| Crystal | Space group | Theory | Calculated band gap [eV] |
|---|---|---|---|
| rhombohedral Ba1 O9 Sc4 Sr2 | R$\bar{3}$m, #166 | RS-DDH | 4.63 |